Calculated properties

We ran HSE06 on the (11-20) surface of CoCu5Sn6 (R-3) (3.5 Å film) (remark: doubtful: it includes the strain energy of another functional's geometry) and found that its surface formation energy is 0.78 J/m2.
We ran PBEsol on the (10-11) BaCa₂Mg₂Sn₂ surface (No. 166) (4.3 Å thick film) and found that its surface formation energy is 0.80 J/m2.
We ran PBEsol on the (100) SrPt₂ZnGe surface (No. 119) (8.7 Å thick film) (remark: doubtful) and found that its N(E) within ~0.2 eV of E_F is 0.443 states/eV per atom.
We ran r2SCAN on a neutral P vacancy in La3P2 (R-3m) (35-atom cell, P-rich) and found that its formation energy is 4.28 eV.
We ran HSE06 on a neutral Nb-on-Ti antisite (site 1 of 3) in Ti3Ta2NbRu6 (P4mm) (24-atom cell) and found that its N(E) within ~0.4 eV of E_F is 0.775 states/eV per atom.
We ran HSE06+SOC on sulfur on the iodine site (site 1 of 2) in NbBr₂I₂ (No. 71) (1 of 16 replaced) and found that its calculated largest spacing between adjacent energy levels near the Fermi level is 1.337 eV, its calculated energy separation between the highest filled and lowest empty states is 1.337 eV, its net magnetic moment of the simulation cell (spin only) is 0.997 μB, its maximum local spin moment is 0.382 μB and its maximum on-site orbital magnetic moment (absolute value) is 0.010 μB.
When the (11-20) Ga₅N₂PAs₂ surface (No. 160) (5.5 Å thick film) is calculated with PBEsol (remark: doubtful: the cell's symmetry or starting geometry may have kept it from a lower structure), the surface formation energy is 0.59 J/m2.
We ran PBEsol on MnRuCoSi (No. 216) and found that its lowest zone-center optical phonon frequency (negative if imaginary) is 228.9 cm^-1.
We ran HSE06 on the (101) surface of PtTe (P42/mmc) (10.2 Å film) and found that its CBM depth below vacuum is 4.83 eV.
We ran r2SCAN on NaTl₂CrCl₆ (No. 164) (remark: doubtful) and found that its hole effective mass (harmonic mean over directions) is 2.506 m_e.
When the (11-20) CaLaPd₄Ge₂ surface (No. 187) (4.3 Å thick film) is calculated with r2SCAN, the N(E) within ~0.2 eV of E_F is 0.546 states/eV per atom.
When gallium on the silicon site (5-fold site) in ordered CaZn₂Ge₀.₅Si₁.₅ (No. 21) (1 of 9 replaced) is calculated with PET-OMat-S (machine-learned potential), the substitution energy is 0.00 eV.
When MoIr3 (P63/mmc) is calculated with LAK, the N(E) within ~0.4 eV of E_F is 0.610 states/eV per atom.
When the (11-20) surface of TiTa2NbMo4 (R-3m) (6.8 Å film) is calculated with r2SCAN+SOC, the N(E) within ~0.2 eV of E_F is 1.017 states/eV per atom.
When the (0001) surface of YbAl2Ge2 (P-3m1) (13.5 Å film) is calculated with r2SCAN (remark: doubtful), the N(E) within ~0.2 eV of E_F is 2.032 states/eV per atom.
When a neutral N-on-C antisite in Al4CN2O (I-42m) (40-atom cell, from the pure elements) is calculated with MACE-MPA-0 (machine-learned potential), the formation energy is -2.41 eV.